Simulation summary

Q: What does HSE06-D3(BJ)//r2SCAN+rVV10 give for H2 adsorbed on hydroxylated monoclinic ZrO2(-111), with 4.5 bridging OH per nm², carrying the product of O-H* + MoO2Br2 → O-MoO2Br* + HBr (in-plane cell area 1.33 nm²) (remark: not checked against measurements)?
A: The E_ads of the molecule (negative = bound) is -0.20 eV.

Task: estimate the transition-state theory on rev-vdW-DF2//r2SCAN+rVV10 result for the reaction C12H28NSi* → CH2* + C11H26NSi* at a full inhibitor layer of (dimethylamino)dimethyl(octyl)silane (bound by SiMe2(nOct)(NMe2) → SiC12H28N* + ½ H2; 1.9 per nm²) on bare Ru(0001) (1.57 nm² cell) (remark: r2SCAN+rVV10 missed its lab check on layers' densities and losses; some of the layer's molecules broke further as it was packed; the products may lie far above their lowest places; the reference surface relaxed to a lower form; with estimated vibrations).
Answer: log10 of the rate constant of the reverse reaction in s⁻¹ at 250 °C 10.3

Q: What does r2SCAN+rVV10 give for the reaction Hf(OiPr)4 → Hf(OiPr)3* + OiPr* (Hf(OiPr)4 = tetraisopropoxohafnium) at a full inhibitor layer of butanethiol (bound by BuSH → C4H9S* + ½ H2; 6.1 per nm²) on bare W(110) (1.48 nm² cell) (remark: not checked against measurements; a structure isn't fully relaxed; from a constrained structure, not a true saddle)?
A: The E_TS − E(separated reactants) is 8.38 eV, the ΔE‡ (from the adsorbed state) is 9.10 eV and the increase in TS energy caused by the inhibitor, relative to the uninhibited surface, each at its best site is 11.86 eV.

Q: What does transition-state theory on rev-vdW-DF2//r2SCAN+rVV10 give for the reaction O-H* + Ru(EtCp)2 → O-Ru(EtCp)* + EtCpH (Ru(EtCp)2 = bis(ethylcyclopentadienyl)ruthenium) at a full inhibitor layer of bis(dimethylamino)dimethylsilane (bound by SiMe2(NMe2)2 + H* → SiC4H12N* + C2H7N; 2.0 per nm²), less one molecule per cell, on amorphous MoO3, OH coverage 4.1 nm⁻² (native MoOx model) (in-plane cell area 1.46 nm², pressure of the gas 10 Pa) (remark: not checked against measurements; from a constrained structure, not a true saddle; one patch of a glass that a learned potential made; the adsorbed precursor is ionized, so this holds only at about one per cell; with estimated vibrations)?
A: The log10 of the net turnover frequency in s⁻¹ at 150 °C, neglecting competing reactions is -13.3, the log10 of the net turnover frequency in s⁻¹ at 250 °C, neglecting competing reactions is -11.0 and the log10 of the net turnover frequency in s⁻¹ at 350 °C, neglecting competing reactions is -9.4.

Q: What does transition-state theory on optB88-vdW//r2SCAN+rVV10 give for bis(ethylcyclopentadienyl)ruthenium adsorbed on a full inhibitor layer of butylphosphonic acid (bound by BuPO3H2 → PC4H10O3* + H*; 2.8 per nm²) on wurtzite-type CoO(0001) surface with a bridging OH coverage of 5.7 nm⁻² (model of the native oxide of Co) (in-plane cell area 1.40 nm², pressure of the gas 10 Pa) (remark: not checked against measurements; this method nearly closes the oxide's gap; with estimated vibrations)?
A: The log10 θ_mol,eq (fractional, non-reactive) at 250 °C is -2.7.

Task: estimate the r2SCAN+rVV10 result for the reaction RuCpEt(CO)2 → Ru(C5H5)Et(CO)* + CO* (RuCpEt(CO)2 = dicarbonyl(cyclopentadienyl)(ethyl)ruthenium) at a full inhibitor layer of bis(dimethylamino)dimethylsilane (bound by SiMe2(NMe2)2 → SiC4H12N* + C2H6N*; 1.1 per nm²), less one molecule per cell, on bare TiN(100) slab (in-plane cell area 1.78 nm²) (remark: not checked against measurements; other bonds change too).
Answer: final-state energy with products adsorbed, relative to reactants at infinite separation -1.08 eV

Q: What does optB88-vdW//r2SCAN+rVV10 give for the reaction MoCl5 → MoCl4* + Cl* at a full inhibitor layer of octylphosphonic acid (bound by OctPO3H2 → PC8H18O3* + ½ H2; 5.9 per nm²), less one molecule per cell, on bare Mo(110) (1.54 nm² cell) (remark: not checked against measurements; a product has no bond to the surface, and might desorb; the reference layer relaxed to a lower form)?
A: The final-state energy with products adsorbed, relative to reactants at infinite separation is -1.58 eV.

Q: What does transition-state theory on HSE06-D3(BJ)//r2SCAN+rVV10 give for the reaction O-H* + MoO2Cl2 → O-MoO2Cl* + HCl at a full inhibitor layer of benzoic acid (bound by PhCOOH + OH* → C7H5O2* + H2O; 3.4 per nm²), less one molecule per cell, on a-SiO2 slab with 4.1 surface OH per nm² (in-plane cell area 1.45 nm², pressure of the gas 10 Pa) (remark: not checked against measurements; one patch of a glass that a learned potential made; the slab has a lower form; with estimated vibrations)?
A: The k_B T² d ln k/dT for the reaction from the adsorbed state at 400 °C is 1.14 eV.

Q: What does transition-state theory on r2SCAN+rVV10 (no better than guessing on published processes) give for the initial uptake of trichloro(cyclopentadienyl)hafnium with no inhibitor on bare cubic TaN(100), distorted versus amorphous SiO2 with 4.1 OH per nm² (at 10 Pa precursor) (remark: this method missed its lab check on sticking probabilities; first steps on ideal surfaces, not a film's selectivity; one patch of a glass that a learned potential made; the slab has a lower form; this approach missed its lab check on selectivity; uptake on SiO2 may be too low; uptake on TaN(100) may be too high)?
A: The log₁₀(r(TaN(100))/r(SiO2)), T = 150 °C is 1.2, the log₁₀(r(TaN(100))/r(SiO2)), T = 250 °C is 2.2 and the log₁₀(r(TaN(100))/r(SiO2)), T = 350 °C is 2.8.

Q: What does optB88-vdW//r2SCAN+rVV10 give for the reaction Hf(NMe2)4 → Hf(NMe2)3* + NMe2* (Hf(NMe2)4 = tetrakis(dimethylamido)hafnium) at a full inhibitor layer of aniline (bound by aniline → C6H6N* + ½ H2; 3.9 per nm²), less one molecule per cell, on bare cubic TaN(100), distorted (in-plane cell area 1.54 nm²) (remark: not checked against measurements; a structure isn't fully relaxed; from a constrained structure, not a true saddle; its electronic state is in doubt; the ideal slab's distortion is peculiar to this cell; the true top may be higher)?
A: The E_TS − E(separated reactants) is 1.98 eV, the ΔE‡ (from the adsorbed state) is 3.23 eV and the increase in TS energy caused by the inhibitor, relative to the uninhibited surface, each at its best site is 4.82 eV.

Task: estimate the transition-state theory on r2SCAN+rVV10 result for the reaction HfCp(OMe)3 → C8H13HfO3* + H* (by C-H scission; HfCp(OMe)3 = (cyclopentadienyl)trimethoxohafnium) on bare Cu(111) (0.88 nm² cell, gas at 10 Pa) (remark: this method missed its lab check on sticking probabilities; crowded by its periodic images).
Answer: k_B T² d ln k/dT for the reaction from the adsorbed state at 250 °C 1.00 eV, log10 A (s⁻¹), reaction from the adsorbed state, 250 °C 12.9, log10 of the first-order rate constant for reaction of the adsorbed species, in s⁻¹, at 250 °C 3.3, log10 of the rate constant of the reverse reaction in s⁻¹ at 250 °C 3.4 and log10 of the reactive sticking coefficient at 250 °C -4.7

Task: estimate the HSE06-D3(BJ)//r2SCAN+rVV10 result for the reaction O-H* + MoO2(acac)2 → O-MoO2(acac)* + Hacac (MoO2(acac)2 = bis(acetylacetonato)dioxomolybdenum) at a full inhibitor layer of (dimethylamino)trimethylsilane (bound by SiMe3(NMe2) + H* → SiC3H9* + C2H7N; 2.7 per nm²), less one molecule per cell, on amorphous Al2O3 with 7.2 OH per nm² (1.11 nm² cell) (remark: not checked against measurements; one patch of a glass that a learned potential made; the slab has a lower form).
Answer: E_TS − E(separated reactants) -0.67 eV, final-state energy with products adsorbed, relative to reactants at infinite separation -1.85 eV and ΔE_rxn (separated reactants → separated products) -1.03 eV

Task: estimate the transition-state theory on HSE06-D3(BJ)//r2SCAN+rVV10 result for the reaction Hf(NMe2)4 → HfC8H24N4(H)* (in which the surface's O-H bond parts, with what it took from the surface in brackets; Hf(NMe2)4 = tetrakis(dimethylamido)hafnium) at a full inhibitor layer of isopropanol (bound by iPrOH + OH* → C3H7O* + H2O; 5.0 per nm²) on amorphous HfO2 with 6.7 OH per nm² (1.19 nm² cell, gas at 10 Pa) (remark: not checked against measurements; a product has no bond to the surface, and might desorb; one patch of a glass that a learned potential made; with estimated vibrations).
Answer: log10 of the rate constant of the reverse reaction in s⁻¹ at 250 °C 8.5

Task: estimate the r2SCAN+rVV10 result for the reaction O-H* + HfCp(NMe2)3 → O-Hf(C5H5)(NMe2)2* + HNMe2 (HfCp(NMe2)3 = (cyclopentadienyl)tris(dimethylamido)hafnium) on Si(100)-(2×1), with one OH and one H on each dimer, and every OH on the same side of the row (1.18 nm² cell).
Answer: newly formed Hf-O bond length in the product 1.98 Å

Q: What does rev-vdW-DF2//r2SCAN+rVV10 give for the reaction Ru(acac)2(CO)2 → C12H13O6Ru* + H* (by C-H scission; Ru(acac)2(CO)2 = bis(acetylacetonato)dicarbonylruthenium) on bare Co(0001) surface (in-plane cell area 1.47 nm²) (remark: r2SCAN+rVV10 missed its lab check on barriers; a higher saddle may lie on the way; an unconfirmed saddle; crowded by its periodic images; the adsorbed molecule has a nearly broken bond)?
A: The ΔE‡ (from the adsorbed state) is 0.30 eV.

Task: estimate the rev-vdW-DF2//r2SCAN+rVV10 result for the reaction MoCl5 → MoCl4* + Cl* at a full inhibitor layer of (dimethylamino)trimethylsilane (bound by SiMe3(NMe2) → SiC5H14N* + ½ H2; 0.9 per nm²) on clean NiSi(010) (Pnma setting, b the shortest axis) (in-plane cell area 1.13 nm²) (remark: not checked against measurements; an unconfirmed saddle; the slab has a lower form).
Answer: ΔE‡ (from the adsorbed state) 0.20 eV

Task: estimate the rev-vdW-DF2//r2SCAN+rVV10 result for tetrakis(dimethylamido)hafnium adsorbed on clean β-Mo2N-type tetragonal W2N(001) (in-plane cell area 1.46 nm²) (remark: not checked against measurements; its electronic state is in doubt; the slab has a lower form).
Answer: E_ads of the molecule (negative = bound) -4.08 eV

Task: estimate the transition-state theory on rev-vdW-DF2//r2SCAN+rVV10 result for MoO2Cl2 adsorbed on a full inhibitor layer of (dimethylamino)trimethylsilane (bound by SiMe3(NMe2) → SiC4H12N* + CH3*; 1.1 per nm²) on bare WC(0001), ending in W (0.88 nm² cell) (remark: not checked against measurements; with estimated vibrations).
Answer: Arrhenius E_des for intact molecular desorption at 400 °C 3.39 eV, base-10 logarithm of the rate constant for desorption of the intact molecule in s⁻¹ at 250 °C -14.3, base-10 logarithm of the rate constant for desorption of the intact molecule in s⁻¹ at 400 °C -7.0 and base-10 logarithm of the rate constant for desorption of the intact molecule in s⁻¹ at 550 °C -2.4

Q: What does transition-state theory on optB88-vdW//r2SCAN+rVV10 give for the reaction O-H* + Ru(dmbd)(CO)3 → O-Ru(CO)3(dmbd·H)* (Ru(dmbd)(CO)3 = tricarbonyl(2,3-dimethylbutadiene)ruthenium) on hydroxylated wurtzite ZnO(0001), with 5.6 bridging OH per nm² (1.08 nm² cell, gas at 10 Pa) (remark: r2SCAN+rVV10 missed its lab check on sticking probabilities; a lower path may exist; a lower, reacted state exists; the polar slab has an unscreened field; the product can fall back, so it assumes a further step that takes 1 s; with estimated vibrations)?
A: The log10 of the net turnover frequency in s⁻¹ at 150 °C, neglecting competing reactions is -11.3, the log10 of the net turnover frequency in s⁻¹ at 250 °C, neglecting competing reactions is -9.6, the log10 of the net turnover frequency in s⁻¹ at 350 °C, neglecting competing reactions is -9.2 and the log10 of the net turnover frequency in s⁻¹ at 450 °C, neglecting competing reactions is -10.2.

Task: estimate the r2SCAN+rVV10 result for tricarbonyl(trimethylenemethane)ruthenium adsorbed on a full inhibitor layer of (dimethylamino)trimethylsilane (bound by SiMe3(NMe2) + H* → SiC3H9* + C2H7N; 2.3 per nm²), less one molecule per cell, on hydroxylated rutile SnO2(110), with 4.7 terminal OH and 4.7 bridging OH per nm² (in-plane cell area 1.29 nm²) (remark: sensitive to the slab's thickness).
Answer: nearest-neighbour distance from the molecule's C to surface H 2.48 Å, h(Ru) of the precursor above the uppermost heavy atom of the unperturbed layer 1.1 Å and Q_Bader(adsorbate) 0.00 e

Q: What does optB88-vdW//r2SCAN+rVV10 give for tricarbonyl(trimethylenemethane)ruthenium adsorbed on a full inhibitor layer of 3-hexyne (bound by hexyne → C6H10*; 0.6 per nm²) on non-crystalline RuO2 skin on Ru(0001) carrying 3.8 OH groups per nm² (native oxide of ruthenium, modelled) (in-plane cell area 1.57 nm²) (remark: not checked against measurements; its electronic state is in doubt; one patch of a glass that a learned potential made)?
A: The E_ads of the molecule (negative = bound) is -1.07 eV.

Task: estimate the r2SCAN+rVV10 result for the reaction Co(C5H5)(CO)* + H2 → CoH(CO)* + CpH on amorphous Si3N4 with 4.3 NH2 and 4.3 NH per nm², carrying the product of CoCp(CO)2 → Co(C5H5)(CO)* + CO (in-plane cell area 1.16 nm²) (remark: one patch of a glass that a learned potential made; the precursor's own reaction is doubtful; the reference surface relaxed to a lower form; the slab has a lower form).
Answer: d_TS(H–C) of the bond formed in the reaction 1.40 Å, d_TS(Co–H) of the bond formed in the reaction 1.60 Å, H-H distance at the transition state, for a bond that the reaction breaks 1.25 Å and lower bound on the imaginary frequency of the transition state 991 cm⁻¹

Task: estimate the transition-state theory on rev-vdW-DF2//r2SCAN+rVV10 result for the reaction [C2H3O2]* + MoO2Cl2 → Cl* + [C2H3O2]MoO2Cl* at a full inhibitor layer of acetic acid (bound by AcOH → C2H3O2* + ½ H2; 7.2 per nm²) on bare Pt(111) surface (in-plane cell area 1.67 nm², pressure of the gas 10 Pa) (remark: not checked against measurements; with estimated vibrations).
Answer: log10 of the first-order rate constant for reaction of the adsorbed species, in s⁻¹, at 400 °C -0.6

Task: estimate the transition-state theory on rev-vdW-DF2//r2SCAN+rVV10 result for the reaction N-H* + MoCl5 → N-MoCl4* + HCl on amorphous Si2N2O with 1.7 NH2, 3.4 OH and 3.4 NH per nm² (1.18 nm² cell, gas at 10 Pa) (remark: this method missed its lab check on sticking probabilities; its edge-sharing tetrahedra may be unusually reactive; one patch of a glass that a learned potential made; the adsorbed by-product has given its proton to another atom; the slab has a lower form; with estimated vibrations).
Answer: log10 of the rate constant of the reverse reaction in s⁻¹ at 250 °C 2.3

Task: estimate the HSE06-D3(BJ)//r2SCAN+rVV10 result for the reaction Si3H8 → SiH(SiH3)2* + H* on Si0.5Ge0.5(100)-p(2×2) (bare surface, buckled dimers) (in-plane cell area 1.22 nm²) (remark: not checked against measurements; one random arrangement of the alloy).
Answer: final-state energy with products adsorbed, relative to reactants at infinite separation -2.75 eV